First-principles data

r2SCAN gives the Ni-B pair (Ni on Cu's site and interstitial B) in Cu (space group Fm-3m) (108-site supercell, 3.13 Å apart, sharing 3 host neighbours, B beside 6 Cu) a shortest B-Cu distance of 1.94 Å.